## the gas-phase oxidative addition CuCl + N2H4 → Cu(NH2)2Cl
ωB97X-D3(BJ) results
remark: spin-contaminated
Hirshfeld charge on the Cu in the product: 0.50 e